When Cs2Rb2Br3I (Cmmm, No. 65) is calculated with AM05, the Rb4Br3I–Cs4Br3I mixing energy (Cmmm endmembers as reference) is 4.676 meV atom⁻¹.